{"compound": "NbInO4", "space_group": "I41/a", "method": "RPA@r2SCAN", "heat of formation [eV per atom]": -2.36}
{"compound": "Sn2CaSr3O8", "space_group": "Amm2", "method": "WC", "remark": "doubtful: it includes the strain energy of another functional's geometry", "heat of formation [eV per atom]": -2.48}
{"compound": "AlMoTi2", "space_group": "P4/mmm", "method": "r2SCAN meta-GGA", "heat of formation [eV per atom]": -0.37}
{"compound": "Ni5PdCo2", "space_group": "R3m", "method": "PET-OMat-S (machine-learned potential)", "heat of formation [eV per atom]": 0.05}
{"compound": "MoHf2Ge2", "space_group": "P4/mbm", "method": "r2SCAN meta-GGA", "heat of formation [eV per atom]": -0.67}
{"compound": "InLuO3", "space_group": "Cmcm", "method": "r2SCAN meta-GGA", "heat of formation [eV per atom]": -2.81}
{"compound": "Cd2SnPbAs2Sb2", "space_group": "C2", "method": "AM05", "heat of formation [eV per atom]": 0.05}
{"compound": "Pd2LaBaP2", "space_group": "P-3m1", "method": "GGA-PBEsol", "heat of formation [eV per atom]": -1.19}
{"compound": "AgBa2LiP2", "space_group": "P-6m2", "method": "WC", "remark": "doubtful: it includes the strain energy of another functional's geometry", "heat of formation [eV per atom]": -0.86}
{"compound": "Al3Co3Ru3ZrHf2", "space_group": "Imm2", "method": "DFT-LDA", "remark": "doubtful: it includes the strain energy of another functional's geometry", "heat of formation [eV per atom]": -0.68}
{"compound": "CoHfSi", "space_group": "P4/nmm", "method": "SevenNet-l3i5 (machine-learned potential)", "heat of formation [eV per atom]": -0.86}
{"compound": "TiNb2Mo5", "space_group": "I4/mmm", "method": "PET-MAD-S 1.6 (machine-learned potential)", "heat of formation [eV per atom]": -0.09}
{"compound": "Zn5MgSTe4Se", "space_group": "Pm", "method": "GGA-PBEsol", "heat of formation [eV per atom]": -0.55}
{"compound": "Ni2ZrHf3Ge2Si2", "space_group": "Cm", "method": "r2SCAN meta-GGA", "heat of formation [eV per atom]": -0.85}
{"compound": "SrKSb", "space_group": "P63/mmc", "method": "rev-vdW-DF2", "remark": "doubtful: it includes the strain energy of another functional's geometry", "heat of formation [eV per atom]": -0.83}
{"compound": "RbCs3OBr2", "space_group": "Immm", "method": "TPSS", "remark": "doubtful: it includes the strain energy of another functional's geometry", "heat of formation [eV per atom]": -1.51}